Calculated properties

When the reaction O-SiMe2(NMe2)* + H2O → O-SiMe2(OH)* + HNMe2 (co-reactant's ligand exchange; following O-H* + SiMe2(NMe2)2 → O-SiMe2(NMe2)* + HNMe2; the grafted Si is bonded to one O of the surface) on hydroxylated monoclinic HfO2(-111) with 2.3 terminal and 2.3 bridging OH/nm² (surface supercell of 1.31 nm²) is calculated with r2SCAN+rVV10, the Si-N distance at the transition state (a bond that the reaction breaks) is 1.90 Å and the lower bound on the transition state's imaginary frequency is 320 cm-1. We ran r2SCAN+rVV10 on the reaction SiMe(NMe2)3 → SiMe(NMe2)2* + NMe2* (SiMe(NMe2)3 = tris(dimethylamino)(methyl)silane) on Cu(111) (clean surface) (supercell area of 0.88 nm²) (remark: crowded by its periodic images) and found that its Si-N distance at the transition state (a bond that the reaction breaks) is 2.22 Å and its lower bound on the transition state's imaginary frequency is 153 cm-1. When the reaction Si-H* + SiMe3(NMe2) → Si-NMe2* + SiHMe3 (SiMe3(NMe2) = (dimethylamino)trimethylsilane) on β-Si3N4(0001) with Si-H and NH surface densities of 6.0 and 6.0 nm⁻² (supercell area of 1.50 nm²) is calculated with r2SCAN+rVV10, the Si-N distance at the transition state (a bond that the reaction forms) is 1.93 Å, the Si-H distance at the transition state (a bond that the reaction forms) is 1.61 Å, the Si-H distance at the transition state (a bond that the reaction breaks) is 2.10 Å, the Si-N distance at the transition state (a bond that the reaction breaks) is 2.05 Å, the lower bound on the transition state's imaginary frequency is 191 cm-1 and the zero-point correction to the transition-state energy (relative to the separated reactants) is 0.07 eV. When the reaction SiMe2(NMe2)2 → SiMe2(NMe2)* + NMe2* (SiMe2(NMe2)2 = bis(dimethylamino)dimethylsilane) on Co(0001) (clean surface) (supercell area of 0.84 nm²) is calculated with r2SCAN+rVV10 (remark: crowded by its periodic images), the Si-N distance at the transition state (a bond that the reaction breaks) is 2.09 Å and the lower bound on the transition state's imaginary frequency is 129 cm-1.